Simulation summary

| crystal | symmetry | theory | theoretical band gap [eV] |
|---|---|---|---|
| LaAgTe2 | P-42_1m | hybrid DFT (HSE06) | 1.64 |